Simulation summary

| Formula | Case | Functional | Wiberg bond index (WBI) for the In-N bond to the departing group | IAO net charge q(In) of the central atom [e] | IAO atomic charge on the departing N atom [e] | Orbital energy of the HOMO [eV] | Lowest virtual orbital energy εL (possibly a diffuse state) [eV] |
|---|---|---|---|---|---|---|---|
| water-solvated InCl2(H2O)-NHIn(OH)2(H2O) | before reaction begins at the bond denoted by the dash | ωB97M-V/SMD//B3LYP-D4 | 0.48 | 1.35 | -1.01 | -10.698 | -0.159 |